Computed values

r2SCAN predicts that Cr substituting for Si at the 90° Shockley partial in cubic silicon (Si) (Fd-3m) (Burgers vector 1/6⟨112⟩, line along ⟨110⟩, glide plane (111), core structure: glide set, with the single-period reconstruction, one defect per 15.4 Å of line) has a distance between Cr and its closest neighboring atom at the core, charge -1 of 2.43 Å, a Löwdin atomic charge of Cr at the dislocation core (defect charge state -1) of 0.72 e, a Hirshfeld moment on the Cr atom at the dislocation core (q = -1) of 3.10 μB, a separation between the most favourable binding site and the centre of the dislocation core in charge state -1 of 0.6 Å and a percentage excess in Voronoi volume, in the pristine core, at its preferred site in charge state -1 of 0.0 %.

r2SCAN gives an extra Cr atom in hydrogenated amorphous silicon nitride (SiN:H) with 20% H (charge 0, mean over cells' lowest sites) (remark: this method missed its lab check; the glass is a bond-switching model; the guest binds to a flaw of the glass in some cells) a shortest Cr–X distance (X = any atom) of 1.76 Å.